Computed values

Crystal & Case & Theory & Remark & Mean energy of the minority-spin Nb d level in the conduction band (above the valence band edge) [eV] & Bottom of the minority-spin Nb d level in the conduction band (above the valence band edge) [eV] & Top of the minority-spin Nb d level in the conduction band (above the valence band edge) [eV] & Filling of the minority-spin Nb d level in the conduction band [%] & Share on Nb of the minority-spin Nb d level in the conduction band [%] \\
\hline
β-Ga2O3 (C2/m) with Nb on 1.67% of the Ga sites (6.3×10²⁰ cm⁻³) & periodic array of neutral dopants, site beside 6 O, at the undoped r2SCAN lattice, site symmetry m, no spin-orbit coupling & TASK on r²SCAN geometries & not checked against measurements; dopant states pin the Fermi level, so the carrier count is an estimate & 6.35 & 6.16 & 6.65 & 0.0 & 60 \\
Nb-doped HfS$_{2}$ (P3̅m1), 4.17% Nb_Hf, 6.2×10²⁰ cm⁻³ & bulk layered crystal, periodic array of neutral dopants, at the undoped r2SCAN+rVV10 lattice, site symmetry 2/m, no spin-orbit coupling & TASK on r²SCAN+rVV10 geometries & not checked against measurements; another form is close in energy, and other methods may prefer it & 2.06 & 1.81 & 2.65 & 0.0 & 41 \\
Pmc2₁ MgZnO$_{2}$ with an Nb-for-Mg substitution level of 3.12% (6.6×10²⁰ cm⁻³) & ordered alloy, neutral dopants in a periodic supercell, undoped r2SCAN lattice parameters, without SOC & r²SCAN & not checked against measurements & 5.47 & 5.17 & 5.84 & 0.0 & 55 \\